DFT results

r2SCAN run on AuSrAs (space group P6_3/mmc, #194), (10-10) in-plane biaxial strain of +3%, no out-of-plane cell relaxation finished: energy relative to the unstrained structure = 18.21 meV atom⁻¹, half-trace of the in-plane stress tensor (compression negative) = 3.653 GPa
PBEsol run on AgMn3N (space group P-4m2, #115), -2% equibiaxial strain in (001) (remark: doubtful) finished: energy relative to the unstrained structure = 9.298 meV atom⁻¹
SevenNet-0 (machine-learned potential) run on Au2In2O3S3 (space group C2, #5), +2% equibiaxial strain in (100) finished: energy relative to the unstrained structure = 1.941 meV atom⁻¹, half-trace of the in-plane stress tensor (compression negative) = 0.862 GPa
PBE run on Ge2N2O (space group Cmc2_1, #36), -2% equibiaxial strain in (010) finished: energy relative to the unstrained structure = 8.220 meV atom⁻¹, half-trace of the in-plane stress tensor (compression negative) = -4.295 GPa
PET-MAD-S 1.6+D3(BJ) (machine-learned potential) run on HfCl4 (space group P2/c), +2% uniaxial strain along [100], other dimensions held finished: energy relative to the unstrained structure = 0.599 meV atom⁻¹, longitudinal stress in uniaxial tension (+) or compression (−) = 0.326 GPa
PET-MAD-S 1.6 (machine-learned potential) run on ordered Sn0.25Ge0.75 (space group R3m, #160), (11-20) in-plane biaxial strain of +2%, no out-of-plane cell relaxation finished: energy relative to the unstrained structure = 8.155 meV atom⁻¹, half-trace of the in-plane stress tensor (compression negative) = 2.392 GPa
MACE-MPA-0 (machine-learned potential) run on ζ-Nb4C3, ε_[11-20] = -1%, uniaxial (remark: doubtful: the cells may differ in a second way, such as a distortion that only some of them made, so their differences needn't come from the stated change) finished: energy relative to the unstrained structure = 0.733 meV atom⁻¹, longitudinal stress in uniaxial tension (+) or compression (−) = -3.112 GPa
GFN1-xTB (tight binding) run on fcc Pt, -0.8% equibiaxial strain in (001) finished: energy relative to the unstrained structure = 0.349 meV atom⁻¹, half-trace of the in-plane stress tensor (compression negative) = -0.494 GPa
PBE run on α-CdSO4 (space group Pmn2_1, #31), +3% equibiaxial strain in (001) finished: energy relative to the unstrained structure = 7.899 meV atom⁻¹, half-trace of the in-plane stress tensor (compression negative) = 3.123 GPa
PBE run on Pb3ZrTi2O9 (space group Cmm2), +4.5% shear strain between [010] and [100] finished: energy relative to the unstrained structure = 4.798 meV atom⁻¹, shearing stress (τ) = 2.392 GPa
EAM (force field) run on NiCo2Ti (space group P4/mmm, #123), -0.8% equibiaxial strain in (100) finished: energy relative to the unstrained structure = 0.677 meV atom⁻¹, half-trace of the in-plane stress tensor (compression negative) = -1.122 GPa
PBEsol run on TlMo3Te3 (space group P6_3/m, #176), ε_[11-20] = -1.5%, uniaxial finished: energy relative to the unstrained structure = 0.787 meV atom⁻¹, longitudinal stress in uniaxial tension (+) or compression (−) = -0.619 GPa